With PBEsol on r2SCAN+rVV10 geometries, we obtain for substitutional Y on the Hf site paired with one oxygen vacancy at the head-to-tail 90° (011) domain wall in Pca2₁ Hf0.5Zr0.5O2 (a twin that exchanges b and c, by the operation (a,c,b), cations ordered in planes that alternate along a, charge +1, defect at (0, 0, 0) and (0.25, -0.25, -0.25) of the non-polar parent's cell, 3-fold O site, one defect per 75 Å² of wall) (remark: not checked against measurements; the periodic cell distorts the wall's potential step; the wall slides freely from some places; uncorrected for its images' field, which can attract the wall) a binding energy to the wall (positive if they attract) of 0.599 eV.

Calculations on the gas-phase dissociation CuMe2⁻ → CuMe + CH3⁻ with ωB97M-V//ωB97X-D3(BJ) (remark: not checked against measurements; the double hybrid and the other functionals disagree) yield a dissociation energy at 0 K of 3.43 eV.

With DFT-HSE06, we obtain for P on O's site in α-Al2O3 [R-3c] (remark: not checked against measurements) an emission width at 300 K (hole capture at charge -1) of 0.77 eV.

Calculations on the aqueous cleavage of the Si-O bond of SiH2(SiH3)-OH (a cluster model of silicon) by F⁻ (explicit solvation by 3 further H2O, 1 mol dm⁻³ etchant, by an associative mechanism) with r2SCAN-D4/SMD//B3LYP-D4 (remark: this method missed its lab check; no saddle was found, so a constrained structure stands in for it) yield a Gibbs energy of the first transition state relative to the separated reactants (Si-F forms, 25 °C) of 43.0 kJ/mol and a Gibbs energy of the second transition state relative to the separated reactants (Si-O breaks and H transfer, 25 °C) of 77.1 kJ/mol.